La3O4F (R-3m)
functional: DFT (r2SCAN)
density: 5.25 g/cm³
energy above competing phases: 161 meV/atom
cohesive energy: 6.70 eV/atom

Cu2Ge2Te3 (Cm)
functional: r2SCAN+rVV10
formation energy: -0.07 eV per atom

Ba3NbAs3O (Pnma)
functional: DFT (r2SCAN)
formation energy: -1.67 eV per atom

Ag3ZnO2 (P31m)
functional: DFT (r2SCAN)
volume: 14.1 Å³ per atom